First-principles data

Formula  Space group  Method  Shear modulus [GPa]  Young's modulus [GPa]
Mg2Fe2O5  Cmcm  DFT (r2SCAN)  82.3  214
Nb-Mn compound Nb8Mn  I4/mmm, no. 139  DFT (r2SCAN)  36  100
NaYMgWO6  P2_1, no. 4  DFT (r2SCAN)  78  197
scandium titanium nitride (ScTi3N4)  Cmmm, no. 65  DFT (r2SCAN)  194  471
Ni4Ta2O9  P-3c1  DFT (r2SCAN)  75  200
Mg7Al22O40  Cm  DFT (r2SCAN)  112  284
yttrium aluminum nitride (Y3AlN2)  P6_3/mmc, no. 194  DFT (r2SCAN)  74  181
zirconium tin oxide (ZrSnO4)  Cmmm, no. 65  DFT (r2SCAN)  98  254
Ca5Al2Si3O14  C2/c, no. 15  DFT (r2SCAN)  102  256
Bi2SbTe3  P-3m1, no. 164  r²SCAN+rVV10  20  48.9
Mn-Cu compound MnCu5  C2/m, no. 12  DFT (r2SCAN)  57  150
Pt-Ag-Bi compound PtAgBi2  P-3m1, no. 164  r²SCAN+rVV10  24  65